intermetallic Ag5Al2 in No. 166 by optB88-vdW -> calculated energy band gap 0.0 eV
Mg2PdAl in P63/mmc, (0001) surface, 4.3 Å film by r²SCAN+SOC -> calculated energy band gap 0.0 eV